## CuAl2 (I4/mcm), Si solute, rich limits set by the pure elements or spontaneous vacancies, ignoring other compounds
optB86b-vdW on r2SCAN geometries results
remark: the same calculation in r2SCAN missed its lab check; this route is in doubt
equilibrium activation energy Q for diffusion via Al vacancies in the Cu-rich limit, measured from its lowest-energy site: 1.79 eV
equilibrium activation energy for diffusion by the Al vacancy mechanism, relative to its most stable site (Al-rich limit): 2.16 eV

## TiAl3 (I4/mmm), dissolved Ag, rich limits set by the pure elements or spontaneous vacancies, ignoring other compounds
optB86b-vdW on r2SCAN geometries results
remark: the same calculation in r2SCAN missed its lab check; this route is in doubt
equilibrium activation energy Q for diffusion via Al vacancies in the Ti-rich limit, measured from its lowest-energy site: 2.68 eV
equilibrium activation energy for diffusion by the Al vacancy mechanism, relative to its most stable site (Al-rich limit): 3.79 eV

## Al3Sc (Pm-3m), Au solute, rich limits set by the pure elements or spontaneous vacancies, ignoring other compounds
optB86b-vdW on r2SCAN geometries results
remark: the same calculation in r2SCAN missed its lab check
equilibrium activation energy for diffusion by the Al vacancy mechanism, relative to its most stable site (Al-rich limit): 2.61 eV
equilibrium activation energy Q for diffusion via Al vacancies in the Sc-rich limit, measured from its lowest-energy site: 1.97 eV